Calculated properties

[HSE06 hybrid DFT] LaAu4In2 (space group I4/mmm): calculated band gap = 0.00 eV